Computed values

Task: estimate the r2SCAN meta-GGA result for Pt2PdFe [P4/mmm].
Answer: average Bader volume of Fe 9.6 Å3, average Bader volume of Pd 14.4 Å3 and average Bader volume of Pt 17.0 Å3

Task: estimate the r2SCAN shifted to the HSE06 gap result for BiCd3GaO6 [R3m].
Answer: long-wavelength refractive index 2.15, ε∞ 4.61, index of refraction n for 589 nm light 2.30, long-wavelength birefringence 0.037, double refraction for 589 nm light 0.064 and direct absorption onset at α = 1 μm⁻¹ 2.42 eV

Q: What does r2SCAN+U give for Mn6O7F5 [Cm]?
A: The formation energy is -2.27 eV/atom.

Task: estimate the r2SCAN+U result for MoSrF5 [C2/c].
Answer: EFG tensor eigenvalue Vzz for Sr -4.55 ×10²¹ V/m², ηQ(Sr) 0.78, absolute value of eQV_zz/h at the strontium nucleus 33.6 MHz, highest Sr NQR frequency 5.31 MHz, EFG tensor eigenvalue Vzz for Mo 9.30 ×10²¹ V/m² and ηQ(Mo) 1

Q: What does r2SCAN meta-GGA give for Au3Nb13 [Amm2]?
A: The avg. Bader charge (Nb) is 0.31 e and the avg. Bader charge (Au) is -1.32 e.

Task: estimate the HSE06 hybrid DFT result for CH7F5N6O2S [P-1].
Answer: theoretical band gap 5.12 eV

Task: estimate the r2SCAN+rVV10 result for MnRb4As2S8 [P-1].
Answer: per-atom electron population of the occupied Rb(4p) states 6.0, DOS-weighted average of E − E_VBM over occupied Rb 4p states -10.63 eV, per-atom electron population of the occupied Mn(3d) states 5.3, DOS-weighted average of E − E_VBM over occupied Mn 3d states -2.39 eV, per-atom electron population of the occupied As(4s) states 1.4 and DOS-weighted average of E − E_VBM over occupied As 4s states -13.31 eV

Q: What does r2SCAN shifted to the HSE06 gap give for Ba2Nb2O7 [C2/m]?
A: The RI at 589 nm (vibration direction 22° from a) is 1.77, the refractive index nb at 589 nm is 1.85 and the 589 nm refractive index for polarization 33° off the c-axis is 1.85.

Q: What does r2SCAN+rVV10 give for AlKRb2Cl6 [Fm-3m]?
A: The DOS-weighted average of E − E_VBM over occupied Cl 3p states is -1.33 eV.

Q: What does r2SCAN+rVV10 give for Rb2SrPaS4 [P2/m]?
A: The net spin moment is 0.12 Bohr magnetons per atom.

Task: estimate the r2SCAN meta-GGA result for Zn4Ca5Ge [P4/mmm].
Answer: avg. Bader charge (Ca) 1.30 e, avg. Bader charge (Zn) -1.24 e and avg. Bader charge (Ge) -1.53 e

Q: What does r2SCAN meta-GGA give for Ti3PtN [Pm-3m]?
A: The Ti-3d N(EF) per eV per Ti atom is 0.65, the Pt-5d N(EF) per eV per Pt atom is 0.23 and the N-2p N(EF) per eV per N atom is 0.025.

Q: What does r2SCAN meta-GGA give for Mo8Fe [I4/mmm]?
A: The nearest-neighbour Mo–Mo distance is 2.69 Å and the shortest Mo–Fe bond length is 2.70 Å.

Q: What does r2SCAN+U give for MnCsPO4 [Pna2_1]?
A: The average electron effective mass is 0.48 m0.

Q: What does r2SCAN meta-GGA give for Ta3IrN [Cmcm]?
A: The color coordinate L* is 78, the a* is 1, the color parameter b* is 3 and the chroma C* is 3.

Task: estimate the HSE06 hybrid DFT result for BPSe4 [I222].
Answer: theoretical band gap 1.81 eV

Task: estimate the r2SCAN meta-GGA result for GaCuNiCo [F-43m].
Answer: net spin moment 0.00 Bohr magnetons per atom

Task: estimate the r2SCAN meta-GGA result for Cs2Am(AsO4)2 [I41/amd].
Answer: per-atom electron population of the occupied As(4s) states 0.5, DOS-weighted average of E − E_VBM over occupied As 4s states -7.99 eV, per-atom electron population of the occupied As(4p) states 1.2, DOS-weighted average of E − E_VBM over occupied As 4p states -4.39 eV, per-atom electron population of the occupied O(2p) states 4.9 and DOS-weighted average of E − E_VBM over occupied O 2p states -2.13 eV

Task: estimate the r2SCAN meta-GGA result for Zn5Pd [Pmmn].
Answer: real part ε1 of the complex permittivity for 633 nm light -18 and optical dielectric constant (imaginary part, 633 nm) 17

Q: What does r2SCAN meta-GGA give for AuCu6Ge2 [P-62m]?
A: The electronic density of states N(EF) with SO coupling is 0.27 per eV per atom.

Q: What does r2SCAN meta-GGA give for PtPd2Ni6Ca3 [R-3m]?
A: The EFG tensor eigenvalue Vzz for Ni is -1.07 ×10²¹ V/m², the ηQ(Ni) is 0.94, the absolute value of eQV_zz/h at the nickel nucleus is 4.21 MHz, the highest Ni NQR frequency is 2.40 MHz, the EFG tensor eigenvalue Vzz for Pd is -4.45 ×10²¹ V/m² and the ηQ(Pd) is 0.00.

Task: estimate the r2SCAN shifted to the HSE06 gap result for Be8K6O11 [P-1].
Answer: n (λ = 589 nm, E at 18° to b) 1.60, 589 nm refractive index for polarization 44° off the c-axis 1.61 and RI at 589 nm (vibration direction 43° from a) 1.62

Q: What does r2SCAN+U give for NiY2RaO5 [Immm]?
A: The net spin moment is 0.00 Bohr magnetons per atom.

Task: estimate the r2SCAN+U+rVV10 result for CuTl2CsBr5 [I422].
Answer: average Bader volume of Cs 36.5 Å3, average Bader volume of Tl 29.5 Å3, average Bader volume of Cu 14.4 Å3 and average Bader volume of Br 35.7 Å3

Q: What does r2SCAN meta-GGA give for W2Rh9Pt [P4/mmm]?
A: The W-5d N(EF) per eV per W atom is 0.44, the Rh-4d N(EF) per eV per Rh atom is 0.77 and the Pt-5d N(EF) per eV per Pt atom is 0.95.

Task: estimate the r2SCAN meta-GGA result for CuNi3 [C2/m].
Answer: interband contribution to ε2 at 3 eV 10 and interband contribution to ε2 at 5 eV 4.2

Task: estimate the r2SCAN meta-GGA result for Nb2N3 [Pnma].
Answer: ħω_p 2.62 eV, rms Fermi velocity ⟨v_F²⟩^(1/2) 3.35 ×10⁵ m/s, product of resistivity and mean free path 25.2 ×10⁻¹⁶ Ω m², lowest plasma frequency ωp 1.68 eV, ħω_p (max) 3.54 eV and ρ0λ along the best axis 13.8 ×10⁻¹⁶ Ω m²

Q: What does r2SCAN meta-GGA give for RhPdLiO4 [Imma]?
A: The avg. Bader charge (Li) is 0.91 e, the avg. Bader charge (Pd) is 1.44 e, the avg. Bader charge (Rh) is 1.40 e and the avg. Bader charge (O) is -0.94 e.

Task: estimate the r2SCAN meta-GGA result for Ga2Rh3Sc [P-3m1].
Answer: single-crystal elastic constant C11 299 GPa, single-crystal elastic constant C12 135 GPa, single-crystal elastic constant C13 134 GPa, single-crystal elastic constant C33 301 GPa, single-crystal elastic constant C44 77.3 GPa and single-crystal elastic constant C14 -6.8 GPa

Task: estimate the r2SCAN meta-GGA result for VMo5 [Cmmm] (remark: metallic, and in good metals electrons carry most of the heat).
Answer: Wiedemann–Franz estimate of κe at T = 300 K 130 W/m·K, bulk/shear modulus ratio 2.23, compressional wave velocity 6.58 km/s, transverse elastic wave velocity vt 3.49 km/s, average speed of sound 3.90 km/s, Debye temperature 468 K and minimal lattice thermal conductivity (k_min) 1.2 W/m·K

Task: estimate the r2SCAN meta-GGA result for Na2UO9P2 [Pna2_1].
Answer: single-crystal elastic constant C44 9.0 GPa, single-crystal elastic constant C55 27.1 GPa and single-crystal elastic constant C66 22.2 GPa

Task: estimate the r2SCAN+rVV10 result for UPb2K2S6 [C2/m].
Answer: hole effective mass along [010] 0.63 m0, hole mass along the a-axis 0.76 m0 and effective hole mass along the ab-plane normal 13 m0